Simulation summary

* Mg-doped polar orthorhombic ZrO2 (Pca2₁) with Mg on 3.12% of cation sites and charge-compensating vacancies on 1.56% of O sites, epitaxially strained to the (001) plane of the polar phase at -3% biaxial strain, in its own lowest-energy orientation, single Zr31MgO63 SQS: r2SCAN+rVV10 average Bader charge of Mg 1.77 e, average Bader charge of Zr 2.68 e, average Bader charge of O -1.35 e
* t-HfO2:Mg (P42/nmc) with 3.12% Mg on the cation sublattice and 1.56% charge-compensating V_O on the O sublattice, epitaxially strained to the (001) plane of the polar phase at -2% biaxial strain, in its own lowest-energy orientation, single Hf31MgO63 SQS: r2SCAN+rVV10 average Bader charge of Mg 1.77 e, average Bader charge of Hf 2.73 e, average Bader charge of O -1.37 e
* P21/c Hf0.5Zr0.5O2 with 3.12% of the cations replaced by Mg, charge-balanced by O vacancies at 1.56% site concentration, epitaxially strained to the (001) plane of the polar phase at +1% biaxial strain, in its own lowest-energy orientation, single Zr16Hf15MgO63 SQS: r2SCAN+rVV10 average Bader charge of Mg 1.77 e, average Bader charge of Hf 2.72 e, average Bader charge of Zr 2.68 e, average Bader charge of O -1.36 e
* tetragonal (P42/nmc) ZrO2 with Mg on 3.12% of the cation sites and Mo on 3.12% of the cation sites, stress-free, one quasi-random Zr30MgMoO64 cell: r2SCAN+rVV10 average Bader charge of Mg 1.78 e, average Bader charge of Zr 2.70 e, average Bader charge of Mo 2.81 e, average Bader charge of O -1.34 e